PBEsol predicts that a two-dimensional (2D) nanosheet of BiAsSeTe2 has a valence band maximum below the vacuum level of 5.02 eV.

B3LYP gives GaAs a calculated Eg of 1.46 eV. Measurements on it find a band gap of 1.43 eV (zincblende).